DFT results

We ran r²SCAN on the Y-Ge pair (Y_{La}–Ge_{La}) in hexagonal lanthana (P-3m1, #164) (in the q = -3 charge state) (remark: such values missed their lab check) and found that its O 1s binding energy shift relative to defect-free bulk in the initial-state approximation (single atom 1.2 Å from the defect centre) is -0.75 eV, its O 1s binding energy shift relative to defect-free bulk in the initial-state approximation (single atom 2.3 Å from the defect centre) is -0.61 eV, its O 1s binding energy shift relative to defect-free bulk in the initial-state approximation (single atom 3.1 Å from the defect centre) is -0.39 eV, its O 1s binding energy shift relative to defect-free bulk in the initial-state approximation (single atom 3.2 Å from the defect centre) is 0.42 eV, its O 1s binding energy shift from the defect-free crystal in the initial-state approximation, for one atom 3.4 Å from the defect centre (lower value of 2 site types at this distance) is -0.43 eV and its initial-state ΔEB(O 1s) w.r.t. perfect crystal (one atom at r = 3.4 Å from defect center, higher-valued of 2 site types at this r) is -0.36 eV.

We ran r²SCAN on the F-Al pair (F_{O}–Al_{Y}) in cubic yttria (Ia-3, #206) (defect charge +1, Y site with CN = 6, host d(Y–O) = 2.25–2.33 Å) (remark: such values missed their lab check) and found that its O 1s binding energy shift relative to defect-free bulk in the initial-state approximation (single atom 1.9 Å from the defect centre) is 0.41 eV, its O 1s binding energy shift from the defect-free crystal in the initial-state approximation, for one atom 2.0 Å from the defect centre (lower value of 2 site types at this distance) is 0.41 eV, its initial-state ΔEB(O 1s) w.r.t. perfect crystal (one atom at r = 2.0 Å from defect center, higher-valued of 2 site types at this r) is 0.47 eV, its O 1s binding energy shift relative to defect-free bulk in the initial-state approximation (single atom 3.3 Å from the defect centre) is 0.43 eV, its O 1s binding energy shift from the defect-free crystal in the initial-state approximation, for one atom 3.4 Å from the defect centre (lower value of 2 site types at this distance) is -0.25 eV and its initial-state ΔEB(O 1s) w.r.t. perfect crystal (one atom at r = 3.4 Å from defect center, higher-valued of 2 site types at this r) is 0.30 eV.

When Mg-site vanadium in MgO (magnesia) (Fm-3m, #225) (in the q = +3 charge state) is calculated with r²SCAN (remark: such values missed their lab check), the mean initial-state O 1s binding energy shift of 6 atoms at 1.9 Å from the defect centre, relative to the pristine crystal is 2.76 eV.

We ran r²SCAN on the Y-Nb pair (Y_{Zr}–Nb_{Zr}) in monoclinic zirconium dioxide (in the q = 0 charge state) (remark: such values missed their lab check) and found that its O 1s binding energy shift from the defect-free crystal in the initial-state approximation, for one atom 3.0 Å from the defect centre (lower value of 2 site types at this distance) is -0.12 eV, its initial-state ΔEB(O 1s) w.r.t. perfect crystal (one atom at r = 3.0 Å from defect center, higher-valued of 2 site types at this r) is 0.24 eV, its O 1s binding energy shift relative to defect-free bulk in the initial-state approximation (single atom 3.3 Å from the defect centre) is -0.27 eV, its O 1s binding energy shift from the defect-free crystal in the initial-state approximation, for one atom 3.8 Å from the defect centre (lower value of 2 site types at this distance) is -0.22 eV, its initial-state ΔEB(O 1s) w.r.t. perfect crystal (one atom at r = 3.8 Å from defect center, higher-valued of 2 site types at this r) is 0.17 eV and its O 1s binding energy shift relative to defect-free bulk in the initial-state approximation (single atom 4.0 Å from the defect centre) is 0.29 eV.

When the Zr-F pair (Zr_{Sc}–F_{O}) in cubic scandia (Ia-3, #206) (defect charge -2, Sc site with CN = 6, host d(Sc–O) = 2.08–2.16 Å) is calculated with r²SCAN (remark: such values missed their lab check), the O 1s binding energy shift relative to defect-free bulk in the initial-state approximation (single atom 2.1 Å from the defect centre) is -0.06 eV, the O 1s binding energy shift relative to defect-free bulk in the initial-state approximation (single atom 2.2 Å from the defect centre) is -0.12 eV, the O 1s binding energy shift relative to defect-free bulk in the initial-state approximation (single atom 2.3 Å from the defect centre) is -0.14 eV, the O 1s binding energy shift relative to defect-free bulk in the initial-state approximation (single atom 2.6 Å from the defect centre) is -0.03 eV, the O 1s binding energy shift from the defect-free crystal in the initial-state approximation, for one atom 3.1 Å from the defect centre (lower value of 2 site types at this distance) is -0.31 eV and the initial-state ΔEB(O 1s) w.r.t. perfect crystal (one atom at r = 3.1 Å from defect center, higher-valued of 2 site types at this r) is -0.22 eV.

We ran r²SCAN on the Y-Mg pair (Y_{Al}–Mg_{Al}) in alpha-aluminum oxide (R-3c, #167) (in the q = -1 charge state) (remark: such values missed their lab check) and found that its mean initial-state O 1s binding energy shift of 2 atoms at 1.5 Å from the defect centre, relative to the pristine crystal is -1.24 eV, its O 1s binding energy shift relative to defect-free bulk in the initial-state approximation (single atom 2.2 Å from the defect centre) is -0.74 eV, its O 1s binding energy shift relative to defect-free bulk in the initial-state approximation (single atom 2.5 Å from the defect centre) is -0.66 eV, its O 1s binding energy shift relative to defect-free bulk in the initial-state approximation (single atom 2.6 Å from the defect centre) is -0.99 eV, its O 1s binding energy shift relative to defect-free bulk in the initial-state approximation (single atom 2.7 Å from the defect centre) is -0.63 eV and its O 1s binding energy shift relative to defect-free bulk in the initial-state approximation (single atom 3.0 Å from the defect centre) is -1.07 eV.

We ran r²SCAN on the Zn-F pair (Zn_{Ga}–F_{O}) in β-gallium(III) oxide (C2/m, #12) (defect charge 0, 3-fold O site (O–Ga 1.84–1.94 Å) and 4-fold Ga site (Ga–O 1.84–1.87 Å)) (remark: such values missed their lab check) and found that its mean initial-state O 1s binding energy shift of 2 atoms at 2.3 Å from the defect centre, relative to the pristine crystal is -0.54 eV, its O 1s binding energy shift relative to defect-free bulk in the initial-state approximation (single atom 2.5 Å from the defect centre) is -0.35 eV, its mean initial-state O 1s binding energy shift of 2 atoms at 3.1 Å from the defect centre, relative to the pristine crystal is 0.17 eV, its mean initial-state O 1s binding energy shift of 2 atoms at 3.2 Å from the defect centre, relative to the pristine crystal is 0.05 eV, its O 1s binding energy shift relative to defect-free bulk in the initial-state approximation (single atom 3.5 Å from the defect centre) is 0.27 eV and its mean initial-state O 1s binding energy shift of 2 atoms at 3.7 Å from the defect centre, relative to the pristine crystal is 0.14 eV.

When Mg on Al's site next to interstitial H in rhombohedral LaAlO3 (R-3c) (charge 0) is calculated with r²SCAN (remark: such values missed their lab check), the O 1s binding energy shift relative to defect-free bulk in the initial-state approximation (single atom 3.3 Å from the defect centre) is 0.01 eV, the O 1s binding energy shift relative to defect-free bulk in the initial-state approximation (single atom 3.6 Å from the defect centre) is 0.00 eV and the O 1s binding energy shift relative to defect-free bulk in the initial-state approximation (single atom 3.7 Å from the defect centre) is -0.01 eV.

We ran r²SCAN on Hf-site Bi (Bi_{Hf}) in hafnon (hafnium orthosilicate) (in the q = +1 charge state) (remark: such values missed their lab check) and found that its mean initial-state O 1s binding energy shift of 4 atoms at 2.1 Å from the defect centre, relative to the pristine crystal is 1.04 eV and its mean initial-state O 1s binding energy shift of 4 atoms at 2.3 Å from the defect centre, relative to the pristine crystal is 0.79 eV.

We ran r²SCAN on the Ga-Cu pair (Ga_{Zn}–Cu_{Zn}) in wurtzite zinc(II) oxide (P63mc, #186) (in the q = 0 charge state) (remark: such values missed their lab check) and found that its O 1s binding energy shift relative to defect-free bulk in the initial-state approximation (single atom 1.2 Å from the defect centre) is 0.02 eV, its O 1s binding energy shift relative to defect-free bulk in the initial-state approximation (single atom 2.4 Å from the defect centre) is -0.15 eV, its O 1s binding energy shift from the defect-free crystal in the initial-state approximation, for one atom 2.5 Å from the defect centre (lower value of 2 site types at this distance) is -0.50 eV, its initial-state ΔEB(O 1s) w.r.t. perfect crystal (one atom at r = 2.5 Å from defect center, higher-valued of 2 site types at this r) is 0.58 eV, its O 1s binding energy shift relative to defect-free bulk in the initial-state approximation (single atom 2.7 Å from the defect centre) is 0.56 eV and its O 1s binding energy shift relative to defect-free bulk in the initial-state approximation (single atom 3.4 Å from the defect centre) is -0.20 eV.

We ran r²SCAN on the Mo-C pair (Mo_{In}–C_{O}) in cubic indium(III) oxide (charge state +3, at the In site with 6 O neighbors at 2.18 Å) (remark: such values missed their lab check) and found that its O 1s binding energy shift relative to defect-free bulk in the initial-state approximation (single atom 2.1 Å from the defect centre) is 3.24 eV, its O 1s binding energy shift from the defect-free crystal in the initial-state approximation, for one atom 2.4 Å from the defect centre (lower value of 2 site types at this distance) is 1.24 eV, its initial-state ΔEB(O 1s) w.r.t. perfect crystal (one atom at r = 2.4 Å from defect center, higher-valued of 2 site types at this r) is 1.46 eV, its O 1s binding energy shift relative to defect-free bulk in the initial-state approximation (single atom 2.5 Å from the defect centre) is 1.28 eV, its O 1s binding energy shift relative to defect-free bulk in the initial-state approximation (single atom 2.6 Å from the defect centre) is 1.18 eV and its O 1s binding energy shift from the defect-free crystal in the initial-state approximation, for one atom 3.3 Å from the defect centre (lower value of 2 site types at this distance) is 1.20 eV.

We ran r²SCAN on Ta on Hf's site next to interstitial H in monoclinic HfO2 (P21/c) (charge 0) (remark: such values missed their lab check) and found that its O 1s binding energy shift from the defect-free crystal in the initial-state approximation, for one atom 3.0 Å from the defect centre (lower value of 2 site types at this distance) is -0.07 eV, its O 1s BE(defective) − BE(pristine), initial state only, 2-atom mean for the higher-valued of 2 kinds of site at 3.0 Å from the defect centre is 0.00 eV, its O 1s binding energy shift relative to defect-free bulk in the initial-state approximation (single atom 3.5 Å from the defect centre) is 0.00 eV and its O 1s binding energy shift relative to defect-free bulk in the initial-state approximation (single atom 4.4 Å from the defect centre) is 0.10 eV.